Simulation summary

* MoCl4* dissociation to MoCl3* + Cl* on H/Mo(110) with 5.3 H atoms/nm², in-plane cell area 1.12 nm²: rev-vdW-DF2 (remark: the barrier may be too low, as DFT didn't follow the whole path) r(Mo···Cl) of the scissile bond in the transition structure 3.27 Å, magnitude of the TS imaginary frequency with the slab atoms held fixed 106 cm^-1, transition-state net Bader charge of the adsorbate -1.69 e, ZPE difference between transition state and initial state -0.01 eV
* reaction MoCl5* + Si* → MoCl4* + SiCl* on Si-terminated tetragonal MoSi2(112) precovered with 16.9 Si per nm², in-plane cell area 1.24 nm²: rev-vdW-DF2 (remark: the layer has a lower arrangement that the search missed; the surface itself rearranges; the layer rearranges into a lower form than its reference) r(Mo···Cl) of the scissile bond in the transition structure 2.44 Å, Cl-Si separation at the saddle point for the nascent bond 3.31 Å, magnitude of the TS imaginary frequency with the slab atoms held fixed 64 cm^-1, transition-state net Bader charge of the adsorbate -1.21 e, ZPE difference between transition state and initial state -0.01 eV